DFT results

GeMoO4 (I4_1md) by r²SCAN+U -> heat of formation -2.0 eV atom⁻¹